Calculated properties

According to PBEsol, the InGaPAs(11-20) surface (No. 156) (4.1-Å-thick slab) has a ⟨dNN⟩ of 2.374 Å, a film thickness measured between the outermost atomic centers of 2.866 Å and a separation of the closest pair of atoms of 2.291 Å.
At the PBE level, the ordered Ge0.25Si0.75O2(1 0 0) surface (No. 65) (9.1-Å-thick slab) shows a ⟨dNN⟩ of 1.761 Å, a film thickness measured between the outermost atomic centers of 8.467 Å and a separation of the closest pair of atoms of 1.689 Å.